DFT-HSE06 run on Cu interstitial near the amorphous SiO₂/amorphous InGaZnO₄ interface, 0.2 Å into the amorphous InGaZnO4 from interface 2, bonded to 4 O at charge +3, bonded to 2 O at charge +1 (remark: one site in one model; one charge is only metastable; the glass itself may hold the carrier; not converged with the cell's size) finished: transition level above valence band of amorphous InGaZnO4 (+3/+2) = -0.29 eV, transition level below conduction band of amorphous InGaZnO4 (+3/+2) = 2.92 eV, transition level above valence band of amorphous SiO2 (+3/+2) = 0.86 eV, transition level below conduction band of amorphous SiO2 (+3/+2) = 6.61 eV
TASK run on N_O near the a-Al₂O₃/a-InGaZnO₄ interface, 1.8 Å into the amorphous InGaZnO4 from interface 2, at a site bonded to 2 In + 2 Zn (remark: one site in one model; a metastable level in HSE06; the glass itself may hold the carrier; the same calculation in HSE06 missed its lab check) finished: transition level above valence band of amorphous InGaZnO4 (+1/0) = 0.42 eV, transition level above valence band of amorphous InGaZnO4 (0/-1) = 0.80 eV
HISS run on O interstitial near the amorphous HfO₂/amorphous InGaZnO₄ interface, 6.9 Å into the amorphous InGaZnO4 from interface 2, bonded to 1 In + 1 O + 1 Zn at charge 0, bonded to 1 Ga + 3 Zn at charge -2 (remark: one site in one model; includes a wider rearrangement of the stack; the defect moves or rebonds away from this site; not converged with the cell's size; its depth differs with its charge; the same calculation in HSE06 missed its lab check) finished: transition level above valence band of amorphous InGaZnO4 (0/-2) = 2.12 eV